Calculated properties

r²SCAN on HSE06 geometries run on baddeleyite (ZrO2), Ru substitutional on Zr, charge -3, spin 1/2, about C1 symmetry, nucleus: Zr with 7 O at 2.01 to 2.30 Å and 1 Ru at 2.79 Å, 2.79 Å from the atom with the most spin (remark: hardly checked against measurements for such a metal; this charge is never the stable one; the isotropic part lacks core polarization; in a test radical the isotropic part was over 25% off the all-electron value) finished: ⁹¹Zr dipolar hyperfine term T (A∥ = a_iso + 2T) = 0.57 MHz